DFT results

We ran HSE06-D3(BJ)//r2SCAN+rVV10 on the ligand transfer F* + In(CH3)3 → CH3* + InF(CH3)2, which hands CH3 to a top Zr atom (originally bonded to 6 F) on β-ZrF4(-111) slab (1.80 nm² surface cell) (remark: r2SCAN+rVV10 missed its lab check on barriers; a higher saddle may lie on the way; a ligand has nearly transferred in the adsorbed state; a lower path may exist; the barrier may be largely the molecule's release from another site; the saddle may be that of another motion) and found that its activation barrier (from the adsorbed state) is 0.61 eV.

We ran rev-vdW-DF2//r2SCAN+rVV10 on the etch step (*C)3Si• + CH3Cl(g) → (*C)3SiCl + CH3(g) (the dangling bond taking Cl from CH3Cl) on 4H-SiC(0001) surface with each topmost Si atom terminated by one H atom (0.98 nm² surface cell) (remark: r2SCAN+rVV10 missed its lab check on barriers; on the hexagonally stacked one of this polytype's two terraces; semilocal DFT tends to lower or remove radicals' barriers) and found that its activation barrier (from the adsorbed state) is 0.06 eV, its transition-state energy (relative to the separated reactants) is -0.15 eV, its reverse barrier (from the adsorbed products) is 0.89 eV and its overall barrier (largest rise from any state to a later one, desorption included) is 0.10 eV.

We ran HSE06-D3(BJ)//r2SCAN+rVV10 on the etch step (*N)SiF3 + CHF3(g) → *N(CHF2) + SiF4(g) (CHF3 breaking the last Si-N back bond; once the site has reacted with 2 HF) on amorphous Si3N4 with surface concentrations [F] = 4.3 nm⁻² and [NH] = 4.3 nm⁻² (Si site with initial Si-F bond lengths of 1.57, 1.58 and 1.58 Å and Si-N of 1.67 Å, cleavage of the 1.67 Å bond, 1.16 nm² surface cell) (remark: r2SCAN+rVV10 missed its lab check on barriers; its edge-sharing tetrahedra may be unusually reactive; one patch of a glass that a learned potential made; one site of one small amorphous model; the surface is metastable, as it has a lower form) and found that its activation barrier (from the adsorbed state) is 3.04 eV, its transition-state energy (relative to the separated reactants) is 2.71 eV, its reverse barrier (from the adsorbed products) is 3.50 eV and its overall barrier (largest rise from any state to a later one, desorption included) is 3.04 eV.

When the reaction InCl3(g) → InCl2* + Cl* (dissociative adsorption) at the two atoms of one dimer (bare Ge and bare Ge) on otherwise hydrogen-covered germanium (001)-(2×1) surface (2.56 nm² surface cell) is calculated with RPBE//r2SCAN+rVV10 (remark: r2SCAN+rVV10 missed its lab check on barriers; a higher saddle may lie on the way; no saddle was found), the activation barrier (from the start of the path) is 0.09 eV.

When the reaction O-H* + O-La(C5H5)2* → (O)2La(C5H5)* + CpH (later ligand exchange; following O-H* + LaCp3 → O-La(C5H5)2* + CpH; the grafted La is bonded to one O and two OH of the surface) on hydroxylated h-La2O3(0001) with 10.0 OH/nm² (1.20 nm² surface cell) is calculated with HSE06-D3(BJ)//r2SCAN+rVV10 (remark: r2SCAN+rVV10 missed its lab check on barriers), the activation barrier is 1.16 eV, the reverse barrier (from the adsorbed products) is 0.08 eV and the overall barrier (largest rise from any state to a later one, desorption included) is 1.89 eV.

When the reaction Si-H* + CoCp(CO)2 → Si-Co(CO)2* + CpH (ligand exchange on a hydrogen-ended surface) on Si(100)-(2×1), with one H on each dimer atom (1.18 nm² cell) is calculated with HSE06-D3(BJ)//r2SCAN+rVV10 with a ωB97M-V cluster correction (remark: not checked against measurements; the saddle covers only part of the step), the activation barrier (from the adsorbed state) is 1.80 eV, the transition-state energy (relative to the separated reactants) is 1.33 eV, the reverse barrier (from the adsorbed products) is 1.79 eV and the overall barrier (largest rise from any state to a later one, desorption included) is 1.80 eV.

When the reaction Si-H + HBr → Si-Br + H2 of one molecule with one Si-H bond in hydrogenated amorphous silicon carbide (SiC:H) with 42% H (modelled as Si40C44H60) (at one 1.48 Å bond picked as typical, with the attacked Si bonded to 1 H, 1 C and 2 Si, and the leaving H to 1 Si) is calculated with rev-vdW-DF2 on r2SCAN+rVV10 geometries (remark: barely checked against measurements; the glass is a bond-switching model; other bonds change too; probably about 0.2 eV too low, to judge by coupled cluster on molecules; the highest of 2 saddles; the molecule is no longer intact at the start; a higher saddle may lie on the way), the activation barrier (from the molecule's lowest state beside the bond) is 1.75 eV.

We ran HSE06-D3(BJ)//r2SCAN+rVV10 with a ωB97M-V cluster correction on the reaction O-H* + In(acac)3 → O-In(acac)2* + Hacac (first ligand exchange) on OH-terminated α-cristobalite SiO2(101) with 4.9 OH nm⁻² as single silanols (1.63 nm² supercell) (remark: r2SCAN+rVV10 missed its lab check on barriers; a higher saddle may lie on the way) and found that its activation barrier (from the adsorbed state) is 0.38 eV, its transition-state energy (relative to the separated reactants) is -1.19 eV, its reverse barrier (from the adsorbed products) is 0.33 eV and its overall barrier (largest rise from any state to a later one, desorption included) is 0.99 eV.